Simulation summary

Crystal	Symmetry	Theory	Result
SnInCu2La	P4/nmm	r²SCAN	number of 5p electrons per tin atom in filled states 3.2; occupied Sn 5p band center relative to the Fermi level -2.59 eV
GaTlGeTe3	Cmcm	r2SCAN+rVV10	number of 6s electrons per thallium atom in filled states 1.9; occupied Tl 6s band center relative to the Fermi level -5.33 eV; number of 6p electrons per thallium atom in filled states 1.1; number of 4s electrons per gallium atom in filled states 1.2; occupied Ga 4s band center relative to the Fermi level -7.22 eV; number of 4p electrons per gallium atom in filled states 1.9
LiCm2OsO6	P21/c	r²SCAN	number of 2p electrons per oxygen atom in filled states 4.9; occupied O 2p band center relative to the valence band maximum -3.73 eV
Ba8RhP3Cl4	R-3m	r2SCAN+rVV10	number of 3p electrons per chlorine atom in filled states 5.8; occupied Cl 3p band center relative to the valence band maximum -4.64 eV
hexagonal Bi2Ge2Te5	-	r2SCAN+rVV10	number of 6s electrons per bismuth atom in filled states 2.0; occupied Bi 6s band center relative to the valence band maximum -10.99 eV; number of 6p electrons per bismuth atom in filled states 2.6; number of 4s electrons per germanium atom in filled states 1.9; occupied Ge 4s band center relative to the valence band maximum -7.25 eV; number of 4p electrons per germanium atom in filled states 2.1
ZrNp2S6	C2/m	r2SCAN+rVV10	number of 6d electrons per neptunium atom in filled states 2.3; number of 5f electrons per neptunium atom in filled states 3.9; occupied Np 5f band center relative to the valence band maximum -0.75 eV; number of 4d electrons per zirconium atom in filled states 2.5; number of 3p electrons per sulfur atom in filled states 4.5; occupied S 3p band center relative to the valence band maximum -2.24 eV
TiMnCa2O6	P21/c	r2SCAN+U	number of 3d electrons per manganese atom in filled states 4.8; occupied Mn 3d band center relative to the valence band maximum -3.68 eV; number of 3d electrons per titanium atom in filled states 2.0; occupied Ti 3d band center relative to the valence band maximum -3.07 eV; number of 2p electrons per oxygen atom in filled states 5.1; occupied O 2p band center relative to the valence band maximum -2.06 eV
Ag2Te2Se5	Ima2	r2SCAN+rVV10	number of 4d electrons per silver atom in filled states 9.8; occupied Ag 4d band center relative to the valence band maximum -3.27 eV; number of 5s electrons per tellurium atom in filled states 1.9; occupied Te 5s band center relative to the valence band maximum -12.03 eV; number of 5p electrons per tellurium atom in filled states 3.3; number of 4p electrons per selenium atom in filled states 4.5
C14H19NO5S	P21	r2SCAN+rVV10	number of 2p electrons per nitrogen atom in filled states 4.0; occupied N 2p band center relative to the valence band maximum -4.85 eV; number of 3p electrons per sulfur atom in filled states 1.3; occupied S 3p band center relative to the valence band maximum -7.04 eV
La2TeF4	R-3m	r²SCAN	number of 5p electrons per tellurium atom in filled states 4.6; occupied Te 5p band center relative to the valence band maximum -1.48 eV; number of 2p electrons per fluorine atom in filled states 5.5; occupied F 2p band center relative to the valence band maximum -5.83 eV
KLaO2	R-3m	r²SCAN	number of 3p electrons per potassium atom in filled states 6.0; occupied K 3p band center relative to the valence band maximum -12.34 eV; number of 5d electrons per lanthanum atom in filled states 1.2; occupied La 5d band center relative to the valence band maximum -1.30 eV; number of 4f electrons per lanthanum atom in filled states 0.2; occupied La 4f band center relative to the valence band maximum -0.49 eV
CoP	Pnma	r²SCAN	number of 3d electrons per cobalt atom in filled states 8.0; occupied Co 3d band center relative to the Fermi level -2.77 eV; number of 3p electrons per phosphorus atom in filled states 3.6; occupied P 3p band center relative to the Fermi level -5.55 eV
CuAcCe2N4	Cmcm	r²SCAN	number of 5d electrons per cerium atom in filled states 1.8; occupied Ce 5d band center relative to the valence band maximum -2.31 eV; number of 4f electrons per cerium atom in filled states 1.0; occupied Ce 4f band center relative to the valence band maximum -0.91 eV; number of 3d electrons per copper atom in filled states 9.5; occupied Cu 3d band center relative to the valence band maximum -2.17 eV
Sc5GeSe5	C2/m	r²SCAN	number of 3d electrons per scandium atom in filled states 1.8; occupied Sc 3d band center relative to the Fermi level -3.33 eV; number of 4s electrons per germanium atom in filled states 1.4; occupied Ge 4s band center relative to the Fermi level -8.85 eV; number of 4p electrons per germanium atom in filled states 3.4; occupied Ge 4p band center relative to the Fermi level -2.21 eV
C18H19NO	P-1	r2SCAN+rVV10	number of 2p electrons per carbon atom in filled states 2.9; occupied C 2p band center relative to the valence band maximum -4.59 eV; number of 1s electrons per hydrogen atom in filled states 0.7; occupied H 1s band center relative to the valence band maximum -5.19 eV; number of 2p electrons per oxygen atom in filled states 4.5; occupied O 2p band center relative to the valence band maximum -4.58 eV
CuNi6Fe	P4/mmm	r²SCAN	number of 3d electrons per iron atom in filled states 6.6; occupied Fe 3d band center relative to the Fermi level -3.58 eV; number of 3d electrons per nickel atom in filled states 8.8; occupied Ni 3d band center relative to the Fermi level -2.19 eV; number of 3d electrons per copper atom in filled states 9.7; occupied Cu 3d band center relative to the Fermi level -3.06 eV
HoN (holmium(III) nitride)	Fm-3m	r²SCAN	number of 5d electrons per holmium atom in filled states 1.4; occupied Ho 5d band center relative to the valence band maximum -2.11 eV; number of 2p electrons per nitrogen atom in filled states 4.1; occupied N 2p band center relative to the valence band maximum -1.91 eV
PtNiV6	Pm-3	r²SCAN	number of 3d electrons per vanadium atom in filled states 4.0; occupied V 3d band center relative to the Fermi level -1.81 eV; number of 3d electrons per nickel atom in filled states 8.7; occupied Ni 3d band center relative to the Fermi level -2.60 eV; number of 5d electrons per platinum atom in filled states 8.7; occupied Pt 5d band center relative to the Fermi level -5.07 eV
Al3Au6Ca	P1	r²SCAN	number of 5d electrons per gold atom in filled states 9.7; occupied Au 5d band center relative to the Fermi level -5.10 eV; number of 3p electrons per aluminum atom in filled states 2.4; occupied Al 3p band center relative to the Fermi level -3.92 eV
MnZnP2O7	P21/c	r2SCAN+U	number of 2p electrons per oxygen atom in filled states 5.1; occupied O 2p band center relative to the valence band maximum -4.29 eV
SnNi2Er6	Immm	r²SCAN	number of 5p electrons per tin atom in filled states 3.1; occupied Sn 5p band center relative to the Fermi level -2.57 eV
AuYOSe	P4/nmm	r²SCAN	number of 4p electrons per selenium atom in filled states 4.7; occupied Se 4p band center relative to the valence band maximum -2.51 eV
Ru2AlSn	P4/mmm	r²SCAN	number of 4d electrons per ruthenium atom in filled states 7.7; occupied Ru 4d band center relative to the Fermi level -2.10 eV; number of 3p electrons per aluminum atom in filled states 2.0; occupied Al 3p band center relative to the Fermi level -3.73 eV; number of 5s electrons per tin atom in filled states 1.1; occupied Sn 5s band center relative to the Fermi level -8.86 eV
SnRh4Y5	P4/mmm	r²SCAN	number of 5p electrons per tin atom in filled states 2.8; occupied Sn 5p band center relative to the Fermi level -2.49 eV